* Ba2Ni2Si (R-3m): DFT (r2SCAN) E_form -0.34 eV/atom
* Mg2Ag6Ga (P-62m): r2SCAN+rVV10 E_form -0.07 eV/atom
* Ba3MgRu2O9 (P63/mmc): DFT (r2SCAN) E_form -2.34 eV/atom
* LiYNi2Ge2 (P-3m1): DFT (r2SCAN) E_form -0.64 eV/atom
* YIn2S4 (R-3m): r2SCAN+rVV10 E_form -1.20 eV/atom
* Zr18Se35 (P3m1), spin-paired calculation: DFT (r2SCAN) E_form -1.54 eV/atom
* Y2TiO5 (Cmc21): DFT (r2SCAN) E_form -3.63 eV/atom
* Sr2RhO4 (distrontium rhodate) (I41/acd): DFT (r2SCAN) E_form -2.22 eV/atom